Calculated properties

At the r²SCAN level, the (100) surface plane of Nb₃O₇F (space group Cmm2, orthorhombic) shows a surface energy per unit area of 0.45 J/m2.